Computed values

the Zr/InAs(110) metal-semiconductor junction was studied in r²SCAN, where its interface energy equals -1.55 J/m². the Ca<sub>5</sub>Si<sub>3</sub>/Si(111) metal-semiconductor junction was studied in r²SCAN, where its interface energy equals 0.456 J/m². Within r²SCAN, the ScSi/InAs(110) metal-semiconductor junction is found to have an interface energy of -0.360 J/m². the Sc/InGaP<sub>2</sub>(110) metal-semiconductor junction was studied in r²SCAN, where its interface energy equals -4.65 J/m². the LuSi/Si(110) metal-semiconductor junction was studied in r²SCAN, where its interface energy equals 0.901 J/m². Within r²SCAN, the Hf/BeTe(110) metal-semiconductor junction is found to have an interface energy of 0.379 J/m². Within r²SCAN, Ru on SiGe(001) is found to have an interface energy of -0.163 J/m². the BaSi<sub>6</sub>/SiGe(110) metal-semiconductor junction was studied in r²SCAN, where its interface energy equals 0.282 J/m².